DFT results

Crystal & Symmetry & Method & Energy width ΔE of the hyperbolic window [eV] & Mean interband ε″ (800–2500 nm) \\
\hline
CaGeNi4 & Cmmm, No. 65 & r2SCAN & 0.00 & 49 \\
Al4Cu & I4/m, No. 87 & r2SCAN & 0.00 & 57 \\